Computed values

According to HSE, Y$_{3}$PtZn$_{2}$ (P$\bar{3}$m1, #164) has a density of states within about 0.2 eV of the Fermi level of 0.497 states/eV per atom.

At the r²SCAN level, a Co$_{4}$Ni$_{3}$(110) slab (Immm, #71) (6.0 Å film) shows a density of states within about 0.2 eV of the Fermi level of 0.829 states/eV per atom, a spin polarisation near the Fermi level of -69.32 % and a largest spin moment on one atom of 2.032 μB.

At the HISS level, a (10$\bar{1}$0) thin film of RhPdAs (about 11 Å thick (on the ordered crystal's own axes), with Pt for the outermost Pd) shows a density of states within about 0.2 eV of the Fermi level of 0.166 states/eV per atom.

At the HSE level, a Ti$_{2}$VMo$_{2}$(0001) slab (R$\bar{3}$m, #166) (13.5 Å film) shows a density of states within about 0.2 eV of the Fermi level of 0.823 states/eV per atom.

According to GGA-PBEsol, a ScZrIrAg(110) slab (F$\bar{4}$3m, #216) (9.3 Å film) has a density of states within about 0.2 eV of the Fermi level of 0.834 states/eV per atom.

According to HSE, a Pd$_{8}$InAl$_{2}$(100) slab (C2/m, #12) (12.9 Å film) has a density of states within about 0.2 eV of the Fermi level of 0.311 states/eV per atom.

At the GGA-PBEsol level, a Nb$_{2}$Sn(001) slab (I4/mmm, #139) (9.1 Å film) shows a density of states within about 0.2 eV of the Fermi level of 0.993 states/eV per atom.

At the r2SCAN-L level, IrSnS$_{4}$ (P2/m, #10) shows a density of states within about 0.2 eV of the Fermi level of 0.485 states/eV per atom.

At the HSE level, a GdPt$_{2}$Si$_{2}$(100) slab (P4/nmm, #129) (8.3 Å film) shows a density of states within about 0.2 eV of the Fermi level of 0.208 states/eV per atom, a spin polarisation near the Fermi level of 15.99 % and a largest spin moment on one atom of 7.112 μB.

According to HSE, a LaNiGe$_{3}$(100) slab (I4mm, #107) (4.4 Å film) has a density of states within about 0.2 eV of the Fermi level of 0.361 states/eV per atom.

According to HISS, the (001) surface of rock-salt ThN (Fm-3m) (10.2 Å film) has a density of states within about 0.2 eV of the Fermi level of 0.354 states/eV per atom.

At the TM level, a Zr$_{2}$CSi(100) slab (Pmn2$_{1}$, #31) (8.0 Å film) shows a density of states within about 0.2 eV of the Fermi level of 0.394 states/eV per atom.

According to rVV10, a sheet of Hf3SnSe6Te2 (Cm) (1 layer) has a density of states within about 0.2 eV of the Fermi level of 0.253 states/eV per atom.

According to r²SCAN, a WMo$_{2}$Al$_{8}$(100) slab (C2/m, #12) (9.0 Å film) has a density of states within about 0.2 eV of the Fermi level of 0.538 states/eV per atom.

According to GGA-PBEsol, Cu7GaSi2 (I4/mmm) has a density of states within about 0.2 eV of the Fermi level of 0.288 states/eV per atom.

At the r²SCAN level, a (001) thin film of La$_{3}$Pt$_{3}$P$_{2}$ (about 8 Å thick (on the ordered crystal's own axes), with Pd for the outermost Pt) shows a density of states within about 0.2 eV of the Fermi level of 0.416 states/eV per atom.

According to r²SCAN, a 2D sheet of TaCoTe$_{5}$ (Cmcm, #63) (1 layer) has a density of states within about 0.2 eV of the Fermi level of 0.482 states/eV per atom.

At the HSE level, the (110) surface of Rb4Hg2O (C2/m) (8.2 Å film) shows a density of states within about 0.2 eV of the Fermi level of 0.401 states/eV per atom.

According to SOGGA, a Rh$_{5}$Cu(101) slab (P4/mmm, #123) (10.4 Å film) has a density of states within about 0.2 eV of the Fermi level of 1.477 states/eV per atom.

At the r²SCAN level, a Pd$_{3}$ZnIn$_{2}$(101) slab (P4/mmm, #123) (9.0 Å film) shows a density of states within about 0.2 eV of the Fermi level of 0.392 states/eV per atom.

At the GGA-PBEsol level, TiTaAl$_{2}$C$_{4}$ (C2/m, #12) shows a density of states within about 0.2 eV of the Fermi level of 0.329 states/eV per atom.

At the HSE level, a Sc$_{2}$Zr$_{2}$Ag(110) slab (I4/mmm, #139) (9.0 Å film) shows a density of states within about 0.2 eV of the Fermi level of 1.042 states/eV per atom.

At the LDA level, Ti$_{2}$NbB$_{4}$ (Immm, #71) shows a density of states within about 0.2 eV of the Fermi level of 0.314 states/eV per atom.

At the HISS level, a La$_{3}$B$_{4}$(100) slab (Immm, #71) (4.8 Å film) shows a density of states within about 0.2 eV of the Fermi level of 0.385 states/eV per atom.